Simulation summary

DD-PBE0 on HSE06 geometries gives La at the Hf position neighboring Si at the Hf position in monoclinic hafnium(IV) oxide (charge 0, spin 1/2, about C1 symmetry, nucleus: O with 3 Hf at 2.05 to 2.12 Å, 2.68 Å from the atom with the most spin) (remark: a lower, rearranged state exists) a ¹⁷O isotropic hyperfine coupling constant of -4.86 MHz, an axial component of the ¹⁷O hyperfine tensor, (A∥ − A_iso)/2 of -3.59 MHz, an oxygen-17 quadrupole coupling constant (QCC) of -0.70 MHz and a ∫(ρ↑ − ρ↓) dV over the atom's Voronoi cell of 0.020 electrons.